First-principles data

Crystal  Space group  Functional  Shear modulus G [GPa]  Young modulus [GPa]  measured
SrTi4V3O12  C2/m  r²SCAN+U  57  149  -
Cr2TiN2  C2/m  r2SCAN  130  316  -
HfZn3  Cmcm  r2SCAN  68  172  -
NaLa2RuO6  P21/c  r2SCAN  55  143  -
titanium dioxide  C2  r2SCAN  28  73  TiO2 (P42/mnm): shear modulus = 111.5 GPa (polycrystal, 298 K, density 4250 kg/m3, read from graph); TiO2 (tetragonal): Young's modulus = 283 GPa
ZnMnO2  I-42d  r2SCAN  30  84  -
CuNiO2  I41/amd  r²SCAN+U  77  203  -
FePdF5  C2/c  r²SCAN+U  33  81  -
AlMo7O12  R-3  r²SCAN+U  69  184  -
NbVN2  P63/mmc  r2SCAN  190  468  -
indium monoselenide  I4/m  r²SCAN+rVV10  11  27  -
Ta2NbO8  P-1  r2SCAN  64  174  -